{"formula": "monoclinic hafnium oxide", "sg": "P2_1/c", "case": "Y–La complex (Y_Hf–La_Hf), charge -1, spin 1/2, about C1 symmetry, nucleus: O with 1 O at 2.13 Å, 3 Hf at 2.20 to 2.21 Å and 1 Y at 2.46 Å, 2.13 Å from the atom with the most spin", "xc": "HSE06 hybrid DFT", "remark": "this charge is never the stable one", "a_iso(¹⁷O) [MHz]": -69.1, "¹⁷O anisotropic hfi parameter (A∥ − a)/2 [MHz]": -63.2, "CQ(¹⁷O) [MHz]": -5.93, "EFG asymmetry parameter η": 0.22, "N↑ − N↓ in the atom's Voronoi cell [electrons]": 0.385, "s contribution to the site's PAW-sphere spin magnetisation [electrons]": 0.011}
{"formula": "α-Al2O3", "sg": "R-3c", "case": "Zn on Al's site next to interstitial H, net spin 0 μB at charge 0 and 1 μB at charge -1, in a metastable form at charge -1", "xc": "DD-r2SCAN", "remark": "one charge is never the lowest (negative U)", "mass-weighted atomic displacement between the relaxed 0 and -1 charge states [amu^½ Å]": 2.66, "maximum ionic displacement between the 0 and -1 charge states [Å]": 1.06}
{"formula": "GeH3Cl···AlH2Cl product complex formed by gas-phase ligand exchange between GeH2Cl2 and AlH3", "case": "S = 0", "xc": "PW6B95-D3(BJ)//ωB97X-D3(BJ)", "remark": "not checked against measurements", "ΔH_298 with respect to the isolated reactants [kJ mol⁻¹]": -143.1}
{"formula": "gaseous W(PF3)3", "case": "name: tris(trifluorophosphine)tungsten", "xc": "G0W0@ωB97X-D3(BJ)//ωB97X-D3(BJ)", "remark": "not checked against measurements", "binding energy of occupied level 1, counted from the highest, with levels of like energy grouped [eV]": 8.6, "binding energy of occupied level 2, counted from the highest, with levels of like energy grouped [eV]": 8.8, "binding energy of occupied level 3, counted from the highest, with levels of like energy grouped [eV]": 12.7, "binding energy of occupied level 4, counted from the highest, with levels of like energy grouped [eV]": 14.0, "binding energy of occupied level 5, counted from the highest, with levels of like energy grouped [eV]": 15.3, "binding energy of occupied level 6, counted from the highest, with levels of like energy grouped [eV]": 15.6}
{"formula": "reactant complex of the gas-phase oxidative addition Ru(Me-amd)2(CO) + SiH2Cl2 → Ru(Me-amd)2(SiH2Cl)Cl(CO)", "case": "singlet; Me-amd: N,N'-dimethylacetamidinate", "xc": "PW6B95-D3(BJ)//ωB97X-D3(BJ)", "remark": "not checked against measurements", "ΔH_298 with respect to the isolated reactants [kJ mol⁻¹]": -129.9}
{"formula": "Mo diffusion along the Σ3 (111)[1-10] symmetric tilt grain boundary in bcc W", "xc": "r2SCAN meta-GGA", "remark": "this method missed its lab check", "[1-10] diffusion activation energy, migration plus any defect formation [eV]": 2.26, "[11-2] diffusion activation energy, migration plus any defect formation [eV]": 2.26, "activation energy in the easiest direction minus the bulk value [eV]": -3.17, "difference between grain-boundary and bulk activation energies plus segregation energy (lowest-barrier direction) [eV]": -3.30}
{"formula": "interstitial Rh atom in amorphous hydrogenated silicon carbonitride, a-SiCN:H, containing 21 at.% H", "case": "+1 charge state, average over supercells", "xc": "HSE06 on r2SCAN geometries", "remark": "not checked against measurements; the glass is a bond-switching model; the guest binds to a flaw of the glass in some cells; may be too low, as a lower state was found", "energy barrier to migrate 10 Å from the most stable site [eV]": 3.41}
{"formula": "gaseous NiMe2(cod)", "case": "name: (1,5-cyclooctadiene)dimethylnickel", "xc": "binary-encounter-Bethe (BEB) theory on G0W0 levels//ωB97X-D3(BJ)", "remark": "not checked against measurements", "⟨σ_ion v⟩ for Maxwellian electrons at kT_e = 2 eV [m³/s]": 1.3e-15, "⟨σ_ion v⟩ for Maxwellian electrons at kT_e = 3 eV [m³/s]": 8.3e-15, "⟨σ_ion v⟩ for Maxwellian electrons at kT_e = 5 eV [m³/s]": 4.7e-14, "⟨σ_ion v⟩ for Maxwellian electrons at kT_e = 10 eV [m³/s]": 2.3e-13}
{"formula": "H_i in a-In-Ga-O (In:Ga = 2:1)", "case": "-1 charge state, OH with O bonded to In×3 (2.22/2.24/2.41 Å), d(H···O) = 1.67 Å to the next O", "xc": "r2SCAN meta-GGA", "remark": "a learned potential made the glass; this method's wavenumbers just missed their lab check", "O-H stretching vibration wavenumber without anharmonic correction [1/cm]": 3190, "d(O–H) [Å]": 0.989, "Bader charge of H [e]": 0.59}
{"formula": "gaseous InMe2(PH3)", "case": "name: dimethyl(phosphine)indium", "xc": "binary-encounter-Bethe (BEB) theory on G0W0 levels//ωB97X-D3(BJ)", "remark": "not checked against measurements", "total ionisation cross section σ_ion for 8 eV electrons [Å²]": 0.474, "total ionisation cross section σ_ion for 10 eV electrons [Å²]": 1.17, "total ionisation cross section σ_ion for 12 eV electrons [Å²]": 2.16, "total ionisation cross section σ_ion for 15 eV electrons [Å²]": 4.18, "total ionisation cross section σ_ion for 20 eV electrons [Å²]": 8.06, "total ionisation cross section σ_ion for 30 eV electrons [Å²]": 13.1}
{"formula": "quartz (silica)", "sg": "P3_221", "case": "Os dopant on a Si site (Os_Si), charge +2, spin 1, about C2 symmetry, nucleus: Si with 4 O at 1.58 to 1.72 Å, 3.27 Å from the atom with the most spin, mean of 2 alike", "xc": "r2SCAN on HSE06 geometries", "remark": "the ground state is unsure", "N↑ − N↓ in the atom's Voronoi cell [electrons]": 0.006}
{"formula": "hydroxylated hexagonal La2O3(0001), with 10.0 OH per nm²", "case": "band of the symmetric C-H stretch of CH3 bonded to Si (3 modes per cell) at the reacting site after the step O-H* + SiMe3(NMe2) → O-SiMe3* + HNMe2, 1.2 nm² cell", "xc": "DFT (PBEsol)", "remark": "one of several forms of this termination; the product may have lower forms", "bond length averaged over the stretching bonds [Å]": 1.105}